Compound, Space group, Theory, ΔH_f [eV per atom]
NaGaSe2, I-42d, PBEsol, -0.83